Calculated properties

formula & case & functional & Bader charge of the reacting Hf atom at the transition state [e] & Bader charge of the reacting O atom at the transition state [e] & Bader charge of the reacting Ga atom at the transition state [e] & Bader charge of the reacting C atom at the transition state [e] \\
\hline
clean monoclinic HfO$_2$(-111) & reaction GaEt3 → GaEt2* + Et* (dissociative adsorption), A = 1.31 nm² per surface cell & r2SCAN+rVV10 & 2.67 & -1.34 & 1.40 & -0.54 \\